1. InGaSb2 [P3m1], (11-20) surface, 6.8 Å film: PET-MAD-S 1.6+D3(BJ) (machine-learned potential) surface energy 0.57 J/m2
2. MgNiO₂ (112̄0) [R3̄m], 6.0 Å thick film: GGA-PBE maximum spin magnetic moment on a single atom 1.471 μ_B
3. HfWN [P31m]: r2SCAN meta-GGA average DOS within approximately ±0.4 eV of the Fermi level 0.299 states/eV per atom
4. ordered Cd₀.₂₅Mg₀.₇₅O [Amm2]: GGA-PBEsol low-frequency dielectric constant 6.7
5. R-Nb2O5 [C2/m], (100) surface, 6.4 Å film: GGA-PBEsol ionization potential (IP) 5.80 eV; vs experiment: Nb2O5 (phase not stated): ionisation energy 7.79 eV
6. ordered Ba₀.₅Sr₀.₅HfO₃ [Cmmm]: GGA-PBE conduction-band effective mass 0.49 m_0
7. ordered Si₀.₅Ge₀.₅ [P3m1], neutral vacant Ge site (site 1 of 4), Ge-rich case, periodic cell with 32 atoms: GGA-PBEsol defect formation enthalpy ΔHf 3.20 eV
8. HgZnSeTe [P3m1]: HSE03 calculated bandgap energy 0.43 eV
9. SnPtS2Se2 [P3m1]: GGA-PBE calculated largest gap near EF 0.336 eV, calculated energy gap between occupied and unoccupied states 0.336 eV
10. ordered W₀.₅Mo₀.₅ (110) [Cmme], 5.1 Å thick film: GGA-PBEsol surface energy 3.46 J/m2
11. ordered Ga₀.₅Al₀.₅N (112̄0) [P3m1], 9.4 Å thick film: GGA-PBEsol electron affinity 3.54 eV
12. D022 niobium trialuminide: GGA-PBEsol a-axis length 3.824 Å, unit-cell edge length c 8.569 Å; vs experiment: a = 3.845, c = 8.601 Å (D0_22)
13. NiCo2Ge2 [P3m1], (11-20) surface, 7.7 Å film: PW91 (remark: doubtful: it includes the strain energy of another functional's geometry) surface energy 1.51 J/m2
14. Sn (elemental tin) [Cmce], (001)-oriented surface, 6.5 Å thick film: GGA-PBE surface energy 0.27 J/m2; vs experiment: Sn (I41/amd): mean surface energy 0.68 J/m² (solid at melting point)
15. ordered In₀.₈Al₀.₂As₀.₄Sb₀.₆ [Cm], neutral Al self-interstitial, vs. pure elements, 30 atoms/cell: PBE+D3 (remark: doubtful: it includes the strain energy of another functional's geometry) defect formation enthalpy ΔHf 1.73 eV
16. TaNbAsP [Imm2], (010) surface, 5.1 Å film: GGA-PBE average DOS within approximately ±0.2 eV of the Fermi level 0.881 states/eV per atom